Simulation summary

r2SCAN+D3(BJ)-ATM+SOC run on In2Al2N2PAs (P1) finished: mean atomic volume = 17.4 Å3/atom
DFT-PBEsol run on Al2NP (P3m1), biaxial ε_∥ = -1%, (0001) plane finished: mean atomic volume = 14.8 Å3/atom
DFT (r2SCAN) run on RbNaMg2As2 (P4mm) finished: mean atomic volume = 27.0 Å3/atom
DFT-PBEsol run on Zr4Mo4Al3Ga (Amm2) finished: mean atomic volume = 17.7 Å3/atom
DFT-PBEsol run on Co6Ti2ScLu3 (Cm) finished: mean atomic volume = 14.9 Å3/atom
WC run on MgGa2Ge (P4/mmm) finished: mean atomic volume = 18.5 Å3/atom
r2SCANh+SOC run on Zn4Mg2S5Te (P3) finished: mean atomic volume = 21.9 Å3/atom
DFT (r2SCAN) run on LiTiRhPb (F-43m) finished: mean atomic volume = 16.1 Å3/atom